Within DFT-PBEsol, MnFe2Sn (P4/mmm) is found to have a volume of 12.8 Å3/atom.

Within DFT-r2SCAN, Sr2Ni4CuSb3 (P-4m2) is found to have a volume of 19.5 Å3/atom.

Within SG4, RbVN2 (Fd-3m) is found to have a volume of 17.4 Å3/atom.

Within HSE06+D3(BJ), Zr4N4AtI3 (Pmm2) (remark: doubtful: it includes the strain energy of another functional's geometry) is found to have a ΔE vs. Fmm2 order of 0.360 meV/atom.